Calculated properties

* WCrB$_8$ (space group Pmn2$_1$), 2 + 2 superlattice: GGA-PBEsol E$_{form}$ -0.23 eV per atom
* MnCoZn2 (space group P4/mmm): r²SCAN-L (remark: doubtful: it includes the strain energy of another functional's geometry) E$_{form}$ -0.06 eV per atom
* Cd$_4$SeTe$_3$ (space group R3m): MACE-MPA-0 (machine-learned potential) E$_{form}$ -0.52 eV per atom
* RuPdBaSiGe (space group C222), 2 + 2 superlattice: GGA-PBEsol E$_{form}$ -0.64 eV per atom
* CaCu2Sn2 (space group C2/m): r²SCAN E$_{form}$ -0.34 eV per atom
* Ir$_2$VTa (space group P4/mmm), 3 + 3 superlattice: vdW-DF-C09 (remark: doubtful: it includes the strain energy of another functional's geometry) E$_{form}$ -0.55 eV per atom
* ZnMgSr$_2$N (space group P4/mmm): HSE E$_{form}$ -0.27 eV per atom
* magnesium germanium diarsenide (space group I$\bar{4}$2d): r²SCAN E$_{form}$ -0.37 eV per atom
* PtNi$_4$Fe (space group Amm2): PET-OMat-S (machine-learned potential) E$_{form}$ -0.12 eV per atom
* AgCuCs$_3$I (space group Pmma), 2 + 2 superlattice: GGA-PBEsol E$_{form}$ -0.31 eV per atom
* CsKCAs2 (space group Cm), 3 + 3 superlattice: AM05 (remark: doubtful: it includes the strain energy of another functional's geometry) E$_{form}$ 0.07 eV per atom
* Ir$_2$Ru$_3$Cu$_3$ (space group P$\bar{6}$m2), 1 + 1 superlattice: r²SCAN E$_{form}$ 0.22 eV per atom